* (100)-oriented Ge2Sn surface (I-4m2), slab thickness 6.3 Å, H-passivated: PBEsol valence band maximum below the vacuum level 4.50 eV
* Br3Rh (C2/m), sheet, 4-layer slab: LDA valence band maximum below the vacuum level 6.02 eV
* (100)-oriented α-O5V2 surface (Pmmn), 7.1 Å thick layer: r2SCAN valence band maximum below the vacuum level 8.01 eV
* (10-10)-oriented Br2CsI surface (R-3m), 7.4 Å thick layer: LDA valence band maximum below the vacuum level 6.07 eV